Computed values

Sc4GeS3, (100) film, about 8 Å thick by hybrid DFT (HSE06) => work function 3.08 eV
WMo3S2Se6 in Pm, monoclinic, V_Mo^× defect (site 3 of 3), 24-atom host supercell, chemical potentials taken from the elemental phases by SCAN+rVV10 (remark: doubtful: it includes the strain energy of another functional's geometry) => formation energy 5.50 eV
Ta2W3MoN6 in Cm, neutral N vacancy (next to 1 Ta and 5 W), 36-atom cell, from the pure elements by r2SCAN+SOC (remark: doubtful: it includes the strain energy of another functional's geometry) => formation energy 0.36 eV
Rh2PtNi in P4/mmm, tetragonal, Li_Ni defect, 1 in every 8 substituted by PBEsol+DMFT => largest lasting moment of a d shell in the paramagnet 0.398 μB, largest instantaneous moment of a d shell 1.284 μB
LaTiAlGe2 in I-4m2, neutral Al-on-La antisite, 25-atom cell, from the pure elements by MACE-MPA-0 (machine-learned potential) => formation energy 3.42 eV
MgRh2In in P4/mmm, tetragonal, In_Mg^× defect, 32-atom host supercell, chemical potentials taken from the elemental phases by SevenNet-l3i5 (machine-learned potential) => formation energy 0.24 eV
YMnSiN, film, in (100) orientation,, around 7 Å in thickness, indices relative to the ordered structure's axes, outermost Mn exchanged for Ni by DFT (PBEsol) => density of states within about 0.2 eV of the Fermi level 0.381 states/eV per atom, spin polarisation near the Fermi level 15.78 %, largest spin moment on one atom 1.425 μB
B2 ScPt in Pm-3m by TM => calculated band gap 0.00 eV [measured: band gap = 0 eV (CsCl type, a metal, no gap)]
Nb2RuCo3 in P6_3/mmc, hexagonal by PET-OMat-S (machine-learned potential) => formation energy -0.16 eV per atom
WPt3Cu2 in P4/mmm, tetragonal by SevenNet-0 (machine-learned potential) => volume 14.5 Å³ per atom
Ca3Ag2Zn(110) slab in P4/mmm, tetragonal, 7.7 Å thick film by r2SCAN+SOC => work function 2.97 eV
Hg2SnGeAs2P2 in C2, monoclinic by MACE-MPA-0+D3(BJ) (machine-learned potential) => highest zone-centre vibration of the computed cell 332.0 cm⁻¹, energy of mixing from Hg2SnGeAs4 and Hg2SnGeP4 in the I-4 structure 5.287 meV/atom